Simulation summary

SrLa2Te3 (Immm) by r2SCAN+rVV10 (remark: metallic, and in good metals electrons carry most of the heat) -> bulk over shear modulus 1.95, longitudinal sound speed 3.82 km/s, transverse sound speed 2.11 km/s, mean sound speed 2.35 km/s, Debye temperature 215 K, minimum lattice thermal conductivity 0.42 W/(m K)
Ga3Rh4Ca2Ge (P-4m2) by r2SCAN (remark: metallic, and in good metals electrons carry most of the heat) -> bulk over shear modulus 3.81, longitudinal sound speed 4.71 km/s, transverse sound speed 2.08 km/s, mean sound speed 2.34 km/s, Debye temperature 266 K, minimum lattice thermal conductivity 0.72 W/(m K)
Zn3Pd2Zr2 (C2/m) by r2SCAN (remark: metallic, and in good metals electrons carry most of the heat) -> bulk over shear modulus 2.61, longitudinal sound speed 4.94 km/s, transverse sound speed 2.49 km/s, mean sound speed 2.79 km/s, Debye temperature 325 K, minimum lattice thermal conductivity 0.84 W/(m K)
Y6AuTe3Se2 (C2/m) by r2SCAN+rVV10 (remark: metallic, and in good metals electrons carry most of the heat) -> bulk over shear modulus 1.66, longitudinal sound speed 4.27 km/s, transverse sound speed 2.47 km/s, mean sound speed 2.74 km/s, Debye temperature 272 K, minimum lattice thermal conductivity 0.57 W/(m K)
PdSrTe (I41md) by r2SCAN+rVV10 -> bulk over shear modulus 2.74, longitudinal sound speed 3.79 km/s, transverse sound speed 1.88 km/s, mean sound speed 2.11 km/s, Debye temperature 210 K, minimum lattice thermal conductivity 0.47 W/(m K)
calcium metatantalate (P42/mnm) by r2SCAN -> bulk over shear modulus 2.31, longitudinal sound speed 6.39 km/s, transverse sound speed 3.35 km/s, mean sound speed 3.75 km/s, Debye temperature 480 K, minimum lattice thermal conductivity 1.3 W/(m K)
SnAl4Ga3Ba2 (P-4m2) by r2SCAN (remark: metallic, and in good metals electrons carry most of the heat) -> bulk over shear modulus 1.44, longitudinal sound speed 4.56 km/s, transverse sound speed 2.74 km/s, mean sound speed 3.03 km/s, Debye temperature 313 K, minimum lattice thermal conductivity 0.67 W/(m K)
Y2Cu2Ga (Cmmm) by r2SCAN (remark: metallic, and in good metals electrons carry most of the heat) -> bulk over shear modulus 2.74, longitudinal sound speed 4.31 km/s, transverse sound speed 2.14 km/s, mean sound speed 2.40 km/s, Debye temperature 264 K, minimum lattice thermal conductivity 0.65 W/(m K)
HfSc2S5 (Cmcm) by r2SCAN -> bulk over shear modulus 2.21, longitudinal sound speed 5.31 km/s, transverse sound speed 2.82 km/s, mean sound speed 3.15 km/s, Debye temperature 327 K, minimum lattice thermal conductivity 0.74 W/(m K)
Al8CoHf2 (P4/mmm) by r2SCAN (remark: metallic, and in good metals electrons carry most of the heat) -> bulk over shear modulus 1.47, longitudinal sound speed 6.21 km/s, transverse sound speed 3.71 km/s, mean sound speed 4.10 km/s, Debye temperature 484 K, minimum lattice thermal conductivity 1.2 W/(m K)
Co2MnHf3 (P4/mmm) by r2SCAN (remark: metallic, and in good metals electrons carry most of the heat) -> bulk over shear modulus 2.00, longitudinal sound speed 4.59 km/s, transverse sound speed 2.52 km/s, mean sound speed 2.80 km/s, Debye temperature 333 K, minimum lattice thermal conductivity 0.85 W/(m K)
Sn6Zn3Ca2 (Cmcm) by r2SCAN (remark: metallic, and in good metals electrons carry most of the heat) -> bulk over shear modulus 1.98, longitudinal sound speed 3.76 km/s, transverse sound speed 2.07 km/s, mean sound speed 2.31 km/s, Debye temperature 236 K, minimum lattice thermal conductivity 0.52 W/(m K)
In3Ni2La3 (C2/m) by r2SCAN (remark: metallic, and in good metals electrons carry most of the heat) -> bulk over shear modulus 2.30, longitudinal sound speed 3.61 km/s, transverse sound speed 1.90 km/s, mean sound speed 2.12 km/s, Debye temperature 216 K, minimum lattice thermal conductivity 0.48 W/(m K)
MnSc6As2 (P-62m) by r2SCAN (remark: metallic, and in good metals electrons carry most of the heat) -> bulk over shear modulus 1.52, longitudinal sound speed 5.75 km/s, transverse sound speed 3.40 km/s, mean sound speed 3.77 km/s, Debye temperature 410 K, minimum lattice thermal conductivity 0.93 W/(m K)
Zn2Na2Si2O7 (Ama2) by r2SCAN -> bulk over shear modulus 1.72, longitudinal sound speed 5.91 km/s, transverse sound speed 3.39 km/s, mean sound speed 3.76 km/s, Debye temperature 485 K, minimum lattice thermal conductivity 1.3 W/(m K)
KVS2O8 (R-3) by r2SCAN+U -> bulk over shear modulus 1.03, longitudinal sound speed 4.57 km/s, transverse sound speed 2.97 km/s, mean sound speed 3.25 km/s, Debye temperature 410 K, minimum lattice thermal conductivity 1.0 W/(m K)
CsDyMo2O8 (P2/c) by r2SCAN -> bulk over shear modulus 2.52, longitudinal sound speed 3.39 km/s, transverse sound speed 1.73 km/s, mean sound speed 1.93 km/s, Debye temperature 228 K, minimum lattice thermal conductivity 0.60 W/(m K)
CaMg3In2 (C2/m) by r2SCAN (remark: metallic, and in good metals electrons carry most of the heat) -> bulk over shear modulus 1.80, longitudinal sound speed 4.24 km/s, transverse sound speed 2.40 km/s, mean sound speed 2.67 km/s, Debye temperature 271 K, minimum lattice thermal conductivity 0.59 W/(m K)
RhTaB3 (Cmcm) by r2SCAN (remark: metallic, and in good metals electrons carry most of the heat) -> bulk over shear modulus 1.78, longitudinal sound speed 7.02 km/s, transverse sound speed 3.98 km/s, mean sound speed 4.43 km/s, Debye temperature 626 K, minimum lattice thermal conductivity 1.9 W/(m K)
Cr2Mo3V7 (I4/mmm) by r2SCAN (remark: metallic, and in good metals electrons carry most of the heat) -> bulk over shear modulus 2.78, longitudinal sound speed 5.59 km/s, transverse sound speed 2.76 km/s, mean sound speed 3.10 km/s, Debye temperature 386 K, minimum lattice thermal conductivity 1.1 W/(m K)
Mn13Tb10C18 (I-43m) by r2SCAN (remark: metallic, and in good metals electrons carry most of the heat) -> bulk over shear modulus 1.46, longitudinal sound speed 5.89 km/s, transverse sound speed 3.52 km/s, mean sound speed 3.90 km/s, Debye temperature 495 K, minimum lattice thermal conductivity 1.3 W/(m K)
ErS2 (P21/c) by r2SCAN -> bulk over shear modulus 1.77, longitudinal sound speed 4.91 km/s, transverse sound speed 2.78 km/s, mean sound speed 3.10 km/s, Debye temperature 342 K, minimum lattice thermal conductivity 0.80 W/(m K)
ZnPtNb (P63/mmc) by r2SCAN (remark: metallic, and in good metals electrons carry most of the heat) -> bulk over shear modulus 2.57, longitudinal sound speed 4.92 km/s, transverse sound speed 2.49 km/s, mean sound speed 2.79 km/s, Debye temperature 335 K, minimum lattice thermal conductivity 0.89 W/(m K)
InCo2MnC (P4/mmm) by r2SCAN (remark: metallic, and in good metals electrons carry most of the heat) -> bulk over shear modulus 1.74, longitudinal sound speed 5.45 km/s, transverse sound speed 3.11 km/s, mean sound speed 3.46 km/s, Debye temperature 448 K, minimum lattice thermal conductivity 1.2 W/(m K)
Mg2Al3TiS8 (R-3m) by r2SCAN -> bulk over shear modulus 2.63, longitudinal sound speed 6.94 km/s, transverse sound speed 3.49 km/s, mean sound speed 3.91 km/s, Debye temperature 435 K, minimum lattice thermal conductivity 1.1 W/(m K)
ZnCu3Ba4 (Pmm2) by r2SCAN (remark: metallic, and in good metals electrons carry most of the heat) -> bulk over shear modulus 1.52, longitudinal sound speed 2.20 km/s, transverse sound speed 1.30 km/s, mean sound speed 1.44 km/s, Debye temperature 130 K, minimum lattice thermal conductivity 0.25 W/(m K)
Zr3Ru2Ga4 (C2/m) by r2SCAN (remark: metallic, and in good metals electrons carry most of the heat) -> bulk over shear modulus 2.53, longitudinal sound speed 5.07 km/s, transverse sound speed 2.58 km/s, mean sound speed 2.89 km/s, Debye temperature 332 K, minimum lattice thermal conductivity 0.84 W/(m K)
Sn2InPt9 (P4/mmm) by r2SCAN (remark: metallic, and in good metals electrons carry most of the heat) -> bulk over shear modulus 3.09, longitudinal sound speed 4.20 km/s, transverse sound speed 2.00 km/s, mean sound speed 2.25 km/s, Debye temperature 264 K, minimum lattice thermal conductivity 0.71 W/(m K)
Ca2Ru5B4 (Fmmm) by r2SCAN (remark: metallic, and in good metals electrons carry most of the heat) -> bulk over shear modulus 2.73, longitudinal sound speed 6.04 km/s, transverse sound speed 3.00 km/s, mean sound speed 3.37 km/s, Debye temperature 418 K, minimum lattice thermal conductivity 1.2 W/(m K)
Zr4YS8 (R-3m) by r2SCAN (remark: metallic, and in good metals electrons carry most of the heat) -> bulk over shear modulus 1.48, longitudinal sound speed 5.40 km/s, transverse sound speed 3.22 km/s, mean sound speed 3.56 km/s, Debye temperature 375 K, minimum lattice thermal conductivity 0.82 W/(m K)
Al4Cu2Fe (I4/mmm) by r2SCAN (remark: metallic, and in good metals electrons carry most of the heat) -> bulk over shear modulus 1.59, longitudinal sound speed 6.67 km/s, transverse sound speed 3.90 km/s, mean sound speed 4.33 km/s, Debye temperature 535 K, minimum lattice thermal conductivity 1.4 W/(m K)
Pd4BaP2 (Cmmm) by r2SCAN (remark: metallic, and in good metals electrons carry most of the heat) -> bulk over shear modulus 3.56, longitudinal sound speed 3.79 km/s, transverse sound speed 1.71 km/s, mean sound speed 1.93 km/s, Debye temperature 215 K, minimum lattice thermal conductivity 0.56 W/(m K)